Formula	Symmetry	Case	Method	Remark	Highest optical phonon frequency at Γ [cm⁻¹]
Ru4Al3In9	P1	-	DFT (PBEsol)	without LO-TO splitting	358
HfTiPd	P4/nmm	-	DFT (PBEsol)	without LO-TO splitting	295
Fe2Pt3	I4/mmm	on the lattice of Fe2Ni3	DFT (r2SCAN)	without LO-TO splitting	409
In2Se	P-3m1, #164	-1% biaxial strain in the (11-20) plane	DFT (LDA)	without LO-TO splitting	140
RhPt	I4_1/amd, #141	-	DFT (r2SCAN)	without LO-TO splitting	214
MgVAsO2F8	Cm	-	rVV10	without LO-TO splitting	1068
Na4AuIBrCl	P2/m, #10	-	DFT (r2SCAN)	without LO-TO splitting	197
K4IBrCl2F4	Amm2, #38	-1.5% biaxial strain in the (001) plane	DFT (r2SCAN)	without LO-TO splitting	362
TiAg4Al	Cmmm	-	DFT (r2SCAN)	without LO-TO splitting	244
V5Al	Cmmm, #65	-	DFT (r2SCAN)	without LO-TO splitting	394
Sr3PBr3	Pm-3m, #221	-	DFT (r2SCAN)	without LO-TO splitting	195
HfScZn2	Fm-3m, #225	on the lattice of HfTiZn2	DFT (r2SCAN)	without LO-TO splitting	266
SrHgSi	P6_3/mmc, #194	+1.6% uniaxial strain along [0001]	SOGGA	doubtful: the k-mesh, or the interpolation on it, may be too coarse; without LO-TO splitting	274
CdMoF6	R-3, #148	-	SevenNet-0 (machine-learned potential)	without LO-TO splitting	594
TaFePtPd	I-4m2	-	DFT (PBEsol)	without LO-TO splitting	184
ordered Mg0.8Cd0.2S	I-4m2, #119	-	DFT (r2SCAN)	without LO-TO splitting	409
InAl2N3	I-4m2, #119	-3% uniaxial strain along [110]	DFT (r2SCAN)	without LO-TO splitting	753
Hf2SnS3Se3	P3m1, #156	-	r2SCAN+D3(BJ)	without LO-TO splitting	350
Cs2Cu2Cl2IBr	Amm2, #38	+4.5% uniaxial strain along [001]	DFT (r2SCAN)	without LO-TO splitting	241
CsPdBr3	C2/m, #12	+4.5% biaxial strain in the (100) plane	DFT (r2SCAN)	without LO-TO splitting	256
CsKSb2SSe3	P1	-2.25% biaxial strain in the (001) plane	DFT (r2SCAN)	without LO-TO splitting	321
NbNiSn	F-43m, #216	-	MACE-MPA-0 (machine-learned potential)	without LO-TO splitting	230
ScCu2In	Fm-3m, #225	on the lattice of GdCu2In	hybrid DFT (HSE06)	without LO-TO splitting	181
Mg4Zn3HgAs4	P1, #1	-	DFT (r2SCAN)	without LO-TO splitting	283
L12 Mn3Ge	Pm-3m, #221	-1.2% uniaxial strain along [001]	CHGNet 0.3.0 (machine-learned potential)	without LO-TO splitting	158
AgSn2	Fm-3m, #225	+0.8% biaxial strain in the (111) plane	DFT (PBEsol)	without LO-TO splitting	123
MgZn2S3	P3m1, #156	at 2 GPa	DFT (PBEsol)	without LO-TO splitting	394
NiAs-type IrSb	-	+3.6% uniaxial strain along [1-100]	DFT (LDA)	without LO-TO splitting	184
Ta3W5	Im-3m	-	hybrid DFT (HSE06)	without LO-TO splitting	211
Ba2Ge	Fm-3m, #225	-	PET-OMAD-S (machine-learned potential)	without LO-TO splitting	108
Y6Al2N	Fm-3m	-	DFT (PBEsol)	without LO-TO splitting	423
WMoRu5Ir	Amm2, #38	-	DFT (PBEsol)	without LO-TO splitting	241